DFT-HSE06 run on Ca3CdO4 (Pmmm, no. 47) finished: mean electron effective mass = 0.36 electron masses
vdW-DF-cx run on Zn2GaAl2 (P2/m, no. 10) (remark: doubtful: it includes the strain energy of another functional's geometry) finished: formation energy = 0.10 eV per atom
DFT-HSE06 run on Hf2AlC (R-3m, no. 166) finished: elastic constant C13 = 63.29 GPa, elastic constant C33 = 259.3 GPa, elastic constant C44 = 91.12 GPa, Poisson's ratio (Hill average) = 0.205, longitudinal speed of sound in a polycrystal = 5.279 km/s, transverse speed of sound in a polycrystal = 3.216 km/s
DFT-PBEsol run on Zr6AuGa (Pm-3, no. 200) finished: bulk modulus = 120 GPa
DFT-r2SCAN run on OsGa3 (P4_2/mnm, no. 136), at 6 GPa finished: lattice constant a = 6.414 Å, lattice constant c = 6.660 Å, density = 9.683 g/cm³, mean distance to the nearest neighbour = 2.423 Å, shortest distance from Os to its first shell of neighbours = 2.409 Å, longest distance from Os to its first shell of neighbours = 2.907 Å
HSE12s run on Na2BiInTe4 (P2/m, no. 10) finished: volume = 31.5 Å³ per atom
DFT (LDA) run on aluminium niobate (F-43m, no. 216) finished: lowest optical phonon at the zone centre (negative if imaginary) = 50.94 cm⁻¹, mean electronic relative permittivity = 2.333, long-wavelength refractive index (mean over directions) = 1.527, birefringence (extraordinary less ordinary index) = 0.000
DFT-HSE06 run on yttrium(III) sulfide (P-3m1, no. 164) (remark: without LO-TO splitting) finished: highest zone-center phonon frequency = 309 cm⁻¹
DFT-PBEsol run on CuHgInTe3 (Cm, no. 8) finished: lowest optical phonon at the zone centre (negative if imaginary) = 29.23 cm⁻¹, mean lattice thermal conductivity at 300 K = 2.440 W/(m K), mean lattice thermal conductivity at 300 K with a single isotope of each element = 2.453 W/(m K)
DFT-HSE06 run on ZrTa (P4/nmm) finished: calculated band gap = 0.00 eV
DFT-r2SCAN run on Pd4PtAg4 (I4/mmm), +1% uniaxial strain along [001] finished: lattice constant a = 8.507 Å, lattice constant c = 3.953 Å, density = 12.22 g/cm³, mean distance to the nearest neighbour = 2.803 Å, shortest distance from Ag to its first shell of neighbours = 2.803 Å, longest distance from Ag to its first shell of neighbours = 2.884 Å
DFT-HSE06 run on In2GaAsSb2 (P3m1, no. 156), -0.75% biaxial strain in the (0001) plane finished: calculated band gap = 0.00 eV
DFT-HSE06 run on GaAs (P42/mnm) (remark: doubtful: it includes the strain energy of another functional's geometry) finished: formation energy = -0.39 eV per atom [experiment: GaAs (F-43m): formation enthalpy = -17 kcal/mol (298 K)]
DFT-PBEsol run on In2Ti2O7 (C2/m), -3% biaxial strain in the (001) plane, other dimensions held (remark: without LO-TO splitting) finished: highest zone-center phonon frequency = 928 cm⁻¹
r²SCAN-L run on Ru2Al3 (I4/mmm), -1% uniaxial strain along [100] finished: volume = 13.5 Å³ per atom
DFT-PBEsol run on Ga7P3As2Sb2 (R3m) finished: formation energy = -0.25 eV per atom
r²SCAN+rVV10 run on CdZn4Se3Te2 (R3m) finished: mean electron effective mass = 0.10 electron masses
OFR2 run on WFe2Ni (I4/mmm, no. 139) finished: formation energy = 0.06 eV per atom
DFT (LDA) run on dititanium nitride (P-3m1, no. 164) finished: density of states within about 0.2 eV of the Fermi level = 1.101 states/eV per atom, mean Fermi velocity = 2.044 10⁵ m/s
PBEsol on HSE06 bands with spin–orbit coupling run on AlB3N4 (P-4m2, no. 115), +1.2% biaxial strain in the (001) plane finished: electron mobility at 300 K (mean over directions) = 538.5 cm²/(V s), electron mobility at 300 K (in the strained plane, on average) = 610.1 cm²/(V s), electron mobility at 300 K (normal to the strained plane) = 395.2 cm²/(V s)
DFT-r2SCAN run on Al2Si2SO5 (Cm, no. 8) (remark: doubtful) finished: mean electron effective mass = 1.16 electron masses
DFT (LDA) run on AuSi (Immm) finished: density of states within about 0.2 eV of the Fermi level = 0.247 states/eV per atom, mean Fermi velocity = 7.103 10⁵ m/s
DFT-HSE06 run on MoPt2-type VNi2, -0.8% biaxial strain in the (001) plane (remark: without LO-TO splitting) finished: highest zone-center phonon frequency = 289 cm⁻¹
DFT-r2SCAN run on SnGe7Si4 (P1, no. 1), -1.6% biaxial strain in the (001) plane (remark: without LO-TO splitting) finished: highest zone-center phonon frequency = 481 cm⁻¹